DFT results

Compound  Space group  System  Theory  Remark  Result
Ga2AlP2Sb  Cm  biaxially strained by +2% in the (100) plane  AM05  -  E(ε) − E(0) 8.344 meV/atom; average in-plane stress (tensile positive) 2.880 GPa
calcium fluorosilicate  Fm-3m  -  r2SCAN+D4  doubtful  hole effective mass (harmonic mean over directions) 4.775 m0
HfGeN2O  I4mm  lattice fixed to that of HfZrN2O  HLE17  -  calculated electronic band gap 0.00 eV
InGaAl3N5  Imm2  -  GGA-PBEsol  -  shear sound speed (polycrystalline) 4.453 km/s; Debye temperature (elastic) 653.3 K
PdSrF6  Fm-3m  biaxially strained by +2% in the (001) plane  PET-MAD-S 1.6 (machine-learned potential)  -  E(ε) − E(0) 6.221 meV/atom; average in-plane stress (tensile positive) 2.338 GPa
MnFeSe2  P-4m2  -  HSE  -  electronic DOS in a window of about ±0.2 eV centered on the Fermi energy 0.236 states/eV per atom; DOS spin polarization near EF 95.61 %; maximum site-projected spin moment 3.986 Bohr magnetons
AgBC4N4  P-43m  -3% uniaxial strain along [001]  DFT-LDA  -  calculated electronic band gap 4.18 eV
In2RhLi  Fm-3m  -  GGA-PBEsol  -  volume per atom 16.6 Å³/atom
Mg3BeTe2S2  Cm  -  r²SCAN  doubtful  conduction-band effective mass 0.51 m0
InAl3P2As2  Pmm2  -  GGA-PBEsol  -  isotropic shear modulus μ (Hill approximation) 38.30 GPa; Young's modulus (Voigt–Reuss–Hill average) 98.11 GPa; ν (Hill average) 0.281; theoretical Vickers hardness (Hv, empirical model) 5.784 GPa; longitudinal sound speed in the polycrystalline material 5.821 km/s
dipotassium diselenide  P63/mmc  lattice fixed to that of KTe  GGA-PBEsol  -  lowest optical-branch frequency at the BZ center (negative for an imaginary mode) 22.30 cm⁻¹
GaBNSb  Pmc21  -  PET-OMat-S (machine-learned potential)  -  formation energy from the elements -0.02 eV per atom
Sn2BaTe3  P-3m1  -  TM  -  volume per atom 35.0 Å³/atom
Ga3InP3Sb  R3m  -  r²SCAN  -  formation energy from the elements -0.35 eV per atom
Hg4As5P3  P1  -  GGA-PBEsol  doubtful  hole effective mass (harmonic mean over directions) 0.481 m0
SnAgZr  F-43m  -  OFR2  -  volume per atom 22.3 Å³/atom